r²SCANh predicts that ordered WAl0.5In0.5O4 (P-3m1) has a computed VBM–CBM gap of 4.21 eV.
r2SCAN gives neutral O at an interstitial site (O_i) in ordered In0.4Ga0.4Al0.2N (Cm) (30-atom cell, from the pure elements) an energy of formation of 0.58 eV.
HISS gives a slab model of the (001) surface of MgY2Se3 (about 9 Å thick (on the ordered crystal's own axes)) a computed VBM–CBM gap of 0.00 eV.
HSE12s gives calcium nitride hydride(001) surface (Fd-3m) (12.5 Å film) an electron affinity of 1.26 eV.